Simulation summary

According to r²SCAN+D3(BJ), YGaO3 (P4mm) (using the BiGaO3 cell parameters) (remark: doubtful) has an orientationally averaged effective hole mass (harmonic average) of 1.003 m0.
According to r2SCAN, Sr2GeO4 (strontium orthogermanate) (Fddd) (under uniaxial strain of +1.6% in the [100] direction) (remark: doubtful) has an orientationally averaged effective hole mass (harmonic average) of 1.943 m0.
At the r2SCAN level, Mg2ZrTiO6 (R3) (remark: doubtful) shows an orientationally averaged effective hole mass (harmonic average) of 2.158 m0.
At the PBEsol level, Li3NbO4 (lithium orthoniobate) (I-42m) (remark: doubtful) shows an orientationally averaged effective hole mass (harmonic average) of 2.184 m0.
At the PBEsol level, PtN2 (Pa-3) (+1.5% uniaxial strain along [001]) (remark: doubtful) shows an orientationally averaged effective hole mass (harmonic average) of 0.253 m0.
At the HSE06+D3 level, GeH3Cl (chlorogermane) (Cmc21) (under 2 GPa pressure) (remark: doubtful) shows an orientationally averaged effective hole mass (harmonic average) of 1.131 m0.
At the LDA level, NaAlTe2 (P-3m1) shows an orientationally averaged effective hole mass (harmonic average) of 0.355 m0, a Hill-averaged shear modulus G_H of 22.97 GPa, a Hill-averaged Young's modulus of 58.04 GPa, a C11 of 85.90 GPa and a C12 of 31.53 GPa.
At the MS0 level, C2H6Hg2O6S2 (C2/c) (at 6 GPa) shows an orientationally averaged effective hole mass (harmonic average) of 1.696 m0.